Calculated properties

a Si dangling bond (backed by three C) near the interface of SiO2 on 4H-SiC(1-100), 0.2 Å into the 4H-SiC from interface 1, total charge 0, reaction: Si• + HF → Si-F + H by HISS (remark: one path at one site in one model; the released atom ends up bonded, not free; the products have a lower arrangement; not checked against measurements) → energy difference between final and initial states, E_f − E_i 0.13 eV
near-interfacial nitrogen vacancy in the Al2SiO5/GaN(0001) system, 4.1 Å into the GaN from interface 1, the Ga face, (0001), of GaN against Al2SiO5, total charge +1, reaction: the N vacancy + H2 → 2 H on its cations by HISS (remark: one path at one site in one model; the H2 is bound to the site; not checked against measurements) → energy difference between final and initial states, E_f − E_i -2.00 eV
dangling bond on an O atom bonded to two Hf, near the interface between amorphous HfO2 and 1L WSe2, 1.2 Å into the amorphous HfO2 from interface 2, total charge 0, reaction: O-H + H′2 → O-H′ + HH′ by r2SCAN+rVV10 (remark: one path at one site in one model; an end point may not be fully relaxed; not checked against measurements) → energy difference between final and initial states, E_f − E_i 0.00 eV
Si DB backed by three C atoms near the 4H-SiC(0001)/Al2O3 interface, 0.8 Å into the 4H-SiC from interface 1, the Si face, (0001), of 4H-SiC against Al2O3, total charge 0, reaction: Si• + NH3 → Si-NH2 + H by LC-ωPBE (remark: one path at one site in one model; an end point may not be fully relaxed; the path dips below its start; not checked against measurements) → energy difference between final and initial states, E_f − E_i -0.58 eV
O vacancy near the interface in HfO2/SiO2/Si(110), 0.5 Å into the amorphous SiO2 from interface 1, the upper (110) face of Si against SiO2, total charge +1, reaction: among the atoms of Si-H-Si, a step that breaks Si-H and forms Si-Si and O-H by HSE (remark: one path at one site in one model; the products have a lower arrangement; not checked against measurements) → energy difference between final and initial states, E_f − E_i 0.26 eV
Si dangling bond (Si₂Ge back-bonds) near the interface of SiO2 with Si0.75Ge0.25(110) strained to the Si lattice, 0.8 Å into the Si0.75Ge0.25 from interface 2, total charge 0, reaction: Si-H → bare Si + H in a nearby bond by HSE (remark: one path at one site in one model; the products have a lower arrangement; this method missed its lab check) → energy difference between final and initial states, E_f − E_i 2.07 eV